{"formula": "complex of Hf(CH₃)₄ with Al(CH₃)₂F formed when Hf(CH₃)₃F and Al(CH₃)₃ exchange ligands in the gas phase", "case": "singlet", "xc": "PBE0-D3(BJ)//ωB97X-D3(BJ)", "remark": "not checked against measurements", "enthalpy minus the summed enthalpies of the isolated reactants, all at 298 K [kJ mol⁻¹]": -73.9}
{"formula": "pre-reaction complex of the gas-phase ligand exchange ScBr₃ + SiH₂Cl₂ → ScHBr₂ + SiHBrCl₂", "case": "singlet", "xc": "ωB97M-V//ωB97X-D3(BJ)", "remark": "not checked against measurements", "enthalpy minus the summed enthalpies of the isolated reactants, all at 298 K [kJ mol⁻¹]": -67.8}
{"formula": "the reactant complex of the gas-phase oxidative addition Rh(CH2CHCH2)(CO)2 + PH3 → RhH(CH2CHCH2)(PH2)(CO)2", "case": "singlet", "xc": "PBE0-D3(BJ)//ωB97X-D3(BJ)", "remark": "not checked against measurements", "enthalpy minus the summed enthalpies of the isolated reactants, all at 298 K [kJ mol⁻¹]": -46.5}
{"formula": "prereactive complex in the gas-phase abstraction reaction of Br atoms with Ta(CH₃)₃Cl₂ forming Ta(CH₂)(CH₃)₂Cl₂ and HBr", "case": "doublet", "xc": "ωB97M-V//ωB97X-D3(BJ)", "remark": "not checked against measurements", "enthalpy minus the summed enthalpies of the isolated reactants, all at 298 K [kJ mol⁻¹]": 5.5}
{"formula": "the reactant complex of the gas-phase oxygen transfer IrCp + N2O → IrOCp + N2", "case": "triplet", "xc": "r2SCAN-D4//ωB97X-D3(BJ)", "remark": "not checked against measurements; strong spin-orbit coupling is left out", "enthalpy minus the summed enthalpies of the isolated reactants, all at 298 K [kJ mol⁻¹]": -163.4}
{"formula": "the reactant complex of the gas-phase protolysis Cu(acac)2 + (CH3)2NNH2 → Cu(CH3N(CH3)NH)(acac) + Hacac", "case": "doublet; Hacac: acetylacetone (enol), acac: acetylacetonate", "xc": "ωB97M-V//ωB97X-D3(BJ)", "remark": "not checked against measurements", "enthalpy minus the summed enthalpies of the isolated reactants, all at 298 K [kJ mol⁻¹]": -59.9}
{"formula": "reactant complex of the gas-phase abstraction Al(CH3CH(CH3)O)(CH3)2 + F → Al(CH3CH(CH2)O)(CH3)2 + HF", "case": "doublet", "xc": "PBE0-D3(BJ)//ωB97X-D3(BJ)", "remark": "not checked against measurements", "enthalpy minus the summed enthalpies of the isolated reactants, all at 298 K [kJ mol⁻¹]": -340.9}
{"formula": "the reactant complex of the gas-phase oxidative addition Mo(C6H6)(CO)2 + SiH2Cl2 → MoH(SiHCl2)(C6H6)(CO)2", "case": "singlet", "xc": "r2SCAN-D4//ωB97X-D3(BJ)", "remark": "not checked against measurements", "enthalpy minus the summed enthalpies of the isolated reactants, all at 298 K [kJ mol⁻¹]": -78.0}
{"formula": "reactant complex of the gas-phase ligand exchange AlF3 + Si(CH3)3(N(CH3)2) → Al(N(CH3)2)F2 + SiF(CH3)3", "case": "singlet", "xc": "PW6B95-D3(BJ)//ωB97X-D3(BJ)", "remark": "not checked against measurements", "enthalpy minus the summed enthalpies of the isolated reactants, all at 298 K [kJ mol⁻¹]": -186.7}
{"formula": "pre-reaction complex of the gas-phase ligand exchange WH₂Cl₃ + BH₃ → WH₃Cl₂ + BH₂Cl", "case": "doublet", "xc": "PBE0-D3(BJ)//ωB97X-D3(BJ)", "remark": "not checked against measurements; a structure keeps a stray imaginary mode; strong spin-orbit coupling is left out", "enthalpy minus the summed enthalpies of the isolated reactants, all at 298 K [kJ mol⁻¹]": -130.0}